Compound; Space group; Method; Magnetic moment [μB/atom]
FeCu2AgF7; C2/c; DFT-r2SCAN; 0.00